Simulation summary

Within revPBE, InAlN2 (P3m1) (remark: doubtful: it includes the strain energy of another functional's geometry) is found to have an E_f of -0.39 eV/atom. Within SCAN, Ga₄P₃As (Cm) (remark: doubtful: it includes the strain energy of another functional's geometry) is found to have an E_f of -0.43 eV/atom. FeMnSiO₄ (P2₁2₁2₁) was studied in PBE+U, where its E_f equals -2.44 eV/atom. Within r²SCAN, InScO₃ (R3̄) (remark: doubtful: it includes the strain energy of another functional's geometry) is found to have an E_f of -2.76 eV/atom. Within GGA-PBEsol, ZrSi₂N₄ (R3m) is found to have an E_f of -1.02 eV/atom. Within SCAN, Al₂RhRu (P2/m) (remark: doubtful: it includes the strain energy of another functional's geometry) is found to have an E_f of -1.14 eV/atom. Within PW91, CdMg3SeTe3 (P4/mmm) is found to have an E_f of -0.78 eV/atom. Ni₂ZnO₄ spinel was studied in DFT-LDA (remark: doubtful: it includes the strain energy of another functional's geometry), where its E_f equals -1.33 eV/atom. CoIrMn₂Ge₂ (P6̄m2) was studied in AM05, where its E_f equals -0.18 eV/atom. Within rev-vdW-DF2, Hg₂Sb₂O₅ (P3̄m1) is found to have an E_f of -0.71 eV/atom. InCrO3 (Pna21) was studied in PW91 (remark: doubtful: it includes the strain energy of another functional's geometry), where its E_f equals -1.81 eV/atom. Within PBE+D3(BJ), LiHAs₂O₆ (R32) is found to have an E_f of -1.12 eV/atom.